DFT results

Q: What does HSE give for CdI2Cl (C2)?
A: The formation enthalpy is -0.69 eV/atom.

Q: What does GGA-PBEsol give for TaPtSi (Pnma, #62)?
A: The formation enthalpy is -0.77 eV/atom.

Q: What does LDA give for HgZn2SSe2 (Imm2, #44) (remark: doubtful: the gap is so narrow that the bands may be inverted)?
A: The conduction-band effective mass is 0.04 m0.

Q: What does r²SCAN+rVV10 give for PbP (P-3m1) (remark: doubtful)?
A: The DOS near E_F (about ±0.2 eV) is 0.518 states/eV per atom.

Task: estimate the HISS result for OsB (Immm, #71).
Answer: DOS near E_F (about ±0.2 eV) 0.164 states/eV per atom and average v_F 10.47 10⁵ m/s

Q: What does r²SCAN give for MgScAlS4 (Imma, #74)?
A: The conduction-band effective mass is 0.43 m0.

Q: What does GGA-PBEsol give for Mo2Co5NiAl4 (I4/mmm, #139)?
A: The polycrystalline longitudinal elastic wave velocity v_l is 6.910 km/s, the v_t (polycrystal) is 3.829 km/s and the Debye characteristic temperature from elastic data is 559.1 K.

Q: What does DSH+SOC give for PbLaKSeTe2 (Cmcm, #63)?
A: The calculated smallest valence-to-conduction band gap at the same k-point is 1.589 eV.

Q: What does CAM-B3LYP give for AcAgOS (P4/nmm) (on the lattice of AcAgOSe) (remark: without LO-TO splitting)?
A: The maximum zone-center phonon frequency (no LO-TO splitting) is 444 1/cm.

Q: What does r²SCAN give for Rb2Mg2PBi (P4mm, #99)?
A: The volume is 31.1 Å³ per atom.

Task: estimate the r²SCAN-L result for LiYTe2 (R-3m).
Answer: directionally averaged hole effective mass (harmonic mean) 0.567 m0

Q: What does GGA-PBEsol give for CoCuAl2 (Imm2)?
A: The volume is 12.1 Å³ per atom.

Task: estimate the r²SCAN+rVV10 result for ScZn3InO6 (R3m, #160).
Answer: conduction-band effective mass 0.26 m0

Q: What does PET-OMAD-S (machine-learned potential) give for CaZnSi2 (R-3m, #166)?
A: The formation enthalpy is -0.16 eV/atom.

Task: estimate the r²SCAN result for ordered SnS0.25Se0.75 (R-3m, #166) (-3.6% [1-100] uniaxial strain, lateral dimensions fixed).
Answer: minimum optical phonon frequency ω_min at the Γ point (imaginary modes negative) -42.25 1/cm

Q: What does GGA-PBEsol give for KRbLaYTe3S (Pm, #6)?
A: The volume is 34.8 Å³ per atom.